Computed values

PBEsol at r²SCAN's lattice predicts that Al on La's site next to a vacancy of La in hexagonal La2O3 (space group P-3m1) (charge -3, C1 but nearly Cs symmetry) has a mean distance from Al to 4 O neighbours (for the defect's Al) of 1.815 Å.